[r²SCAN+rVV10] zircon-type scandium arsenate (I41/amd): E_f = -2.5 eV/atom